{"formula": "Ti₂NbTa₂C₅", "sg": "C2/m", "case": "boron substituting for carbon (next to 1 Nb, 2 Ta and 3 Ti), dopant: B, 20%", "xc": "PBE", "density of states within about 0.4 eV of the Fermi level [states/eV per atom]": 0.306}